With DFT-r2SCAN, we obtain for hexagonal Sc5Ge3 (space group P63/mcm) a calculated electronic band gap of 0.00 eV.